First-principles data

- PaTeClO6 (space group Imma): r2SCAN me* 1.50 mₑ
- rhombohedral Co3 Ga2 V2 (space group R-3m): r2SCAN interband imaginary permittivity ε″ at 0.5 eV 22, interband imaginary permittivity ε″ at 0.75 eV 22, interband imaginary permittivity ε″ at 1 eV 22, interband imaginary permittivity ε″ at 1.25 eV 24, interband imaginary permittivity ε″ at 1.5 eV 22, interband imaginary permittivity ε″ at 2 eV 27
- hexagonal Pt2 Sn2 Zn3 (space group P63/mmc): r2SCAN ρ × λ (worst axis) 24.2 ×10⁻¹⁶ Ω m²
- orthorhombic Al2 Co1 Hf1 (space group Cmcm): r2SCAN Hf 5d projected DOS at the Fermi level (states/eV per Hf atom) 0.60, Co 3d projected DOS at the Fermi level (states/eV per Co atom) 0.67, Al 3p projected DOS at the Fermi level (states/eV per Al atom) 0.20
- tetragonal ordered Hf0.5Ti0.5O2 (space group I41/a): GW (G₀W₀@r2SCAN) theoretical bandgap energy 5.3 eV; vs observed: Hf0.5Ti0.5O2 (orthorhombic, Pbcn): optical gap = 3.42 eV (nanostructure, nanocrystalline sputtered film, allowed indirect transition, optical transmission)
- C14H15Cl2NS (space group P-1): r2SCAN+rVV10 electron DOS mass mde 3.7 mₑ, Nc at 300 K 1.8e+20 cm⁻³, energy offset of the second conduction band from the first 0.09 eV, hole effective mass mh* 16 mₑ, mh* (DOS) 11 mₑ, effective density of states in the valence band at 300 K 8.7e+20 cm⁻³
- Y3Ru2Hg (space group P4/mmm): r2SCAN mean Bader effective charge QB of Y 1.53 e, mean Bader effective charge QB of Ru -1.73 e, mean Bader effective charge QB of Hg -1.14 e
- hexagonal La3 Ni3 Sn1 (space group P63/m): r2SCAN C_abs/V of a small sphere in water (400–700 nm) 17 μm²/μm³, C_abs/V of a small sphere in water (700–1350 nm) 4.4 μm²/μm³
- Y-CsSnI3: r2SCAN + spin-orbit coupling r2SCAN+SOC band gap 2.18 eV
- monoclinic C16H16BrNO4 (space group Cc): HSE06 theoretical minimum direct band gap 3.96 eV, theoretical Eg^SOC 3.91 eV
- tetragonal Al1 Bi1 Co2 Nb2 (space group I-42d): r2SCAN Bi 6s orbital occupancy per atom 1.5, occupied Bi 6s band centre relative to the VBM -11.74 eV, Bi 6p orbital occupancy per atom 3.5, occupied Bi 6p band centre relative to the VBM -3.49 eV
- trigonal K1 Mo1 O6 Ta1 (space group P3): r2SCAN average atomic basin volume of potassium from Bader analysis 20.6 Å³, average atomic basin volume of tantalum from Bader analysis 9.6 Å³, average atomic basin volume of molybdenum from Bader analysis 8.8 Å³, average atomic basin volume of oxygen from Bader analysis 16.5 Å³
- BaAl2Br8 (space group P2/c): r2SCAN+rVV10 energy above hull (E_hull) 0.0 meV atom⁻¹, atomization energy per atom 3.59 eV/atom, density 3.60 g/cm³
- AgPF6 (space group Fm-3m): r2SCAN average atomic basin volume of silver from Bader analysis 21.1 Å³, average atomic basin volume of phosphorus from Bader analysis 2.2 Å³, average atomic basin volume of fluorine from Bader analysis 14.8 Å³
- monoclinic Ca3 Ga7 Pt4 (space group C2/m): r2SCAN mean Bader effective charge QB of Ca 1.41 e, mean Bader effective charge QB of Pt -1.46 e, mean Bader effective charge QB of Ga 0.23 e
- Ta2Cr2CoNi (space group Amm2): r2SCAN mean Bader effective charge QB of Ta 0.82 e, mean Bader effective charge QB of Cr -0.03 e, mean Bader effective charge QB of Co -0.67 e, mean Bader effective charge QB of Ni -0.91 e
- tetragonal Ca2 Ir1 N2 (space group I4/mmm): r2SCAN Ca 3d projected DOS at the Fermi level (states/eV per Ca atom) 0.18, Ir 5d projected DOS at the Fermi level (states/eV per Ir atom) 0.85, N 2p projected DOS at the Fermi level (states/eV per N atom) 0.35
- tetragonal Co2 La1 Si2 Sr1 (space group P4mm): r2SCAN real part of the dielectric function at 633 nm -1.1, imaginary part of the dielectric function at 633 nm 16
- trigonal Cl6 In1 Th1 Tl1 (space group P-31c): HSE06 theoretical minimum direct band gap 4.59 eV, theoretical Eg^SOC 4.26 eV, theoretical minimum vertical band gap in the presence of SOC 4.32 eV
- Ba3SrPt2 (space group C2/m): r2SCAN+rVV10 C11 21.1 GPa, C12 13.8 GPa, C13 14.3 GPa, C22 37.4 GPa, C23 11.1 GPa, C33 25.6 GPa
- C13H12FNO4 (space group P-1): r2SCAN+rVV10 N 2p orbital occupancy per atom 3.3, occupied N 2p band centre relative to the VBM -6.29 eV, F 2p orbital occupancy per atom 5.3, occupied F 2p band centre relative to the VBM -5.93 eV
- orthorhombic B2 Fe1 Mn1 (space group Pmn21): r2SCAN C_abs/V of a small sphere in water (400–700 nm) 15 μm²/μm³, C_abs/V of a small sphere in water (700–1350 nm) 4.6 μm²/μm³
- triclinic B2 Br1 Ce1 O4 (space group P-1): r2SCAN+U mean Bader effective charge QB of Ce 2.23 e, mean Bader effective charge QB of B 2.43 e, mean Bader effective charge QB of O -1.60 e, mean Bader effective charge QB of Br -0.70 e
- orthorhombic P4 Rh7 Y2 (space group Pmn21): r2SCAN D(EF) 0.49 per eV per atom